Calculated properties

Hf4InGeC2 in P-6m2 was studied in DFT-r2SCAN, where its shear modulus G equals 103 GPa, its Young modulus equals 251 GPa, its Poisson's ratio σ equals 0.22, its ρ equals 11.5 g/cm3, its bulk modulus (K) equals 150 GPa and its universal anisotropy index (5G_V/GR + KV/KR − 6) equals 0.00.
Within r2SCAN+SOC, Rb2Ce2MgS6 in C2/m, no. 12 is found to have a spin-splitting energy ΔE (VB) of 0.00 meV, a linear spin-splitting coefficient for holes of 0.00 eV Å, a conduction-band spin splitting of 0.00 meV and a SOC-induced spin-splitting parameter α (conduction band) of 0.00 eV Å.
Y6Sc2Zn in P42/mnm was studied in DFT-r2SCAN, where its largest on-site spin moment (sphere-integrated) equals 0.52 μ_B, its average spin splitting in the highest 1 eV of occupied states equals 0.022 eV, its average spin splitting in the lowest 1 eV of unoccupied states equals 0.026 eV and its relative energy of the lowest-lying non-altermagnetic spin structure (lowest altermagnet taken as zero) equals 15 meV per magnetic atom.
Within DFT-r2SCAN, Hf2(PO4)2(SeO4) in Cc, no. 9 is found to have a theoretical bandgap of 4.26 eV.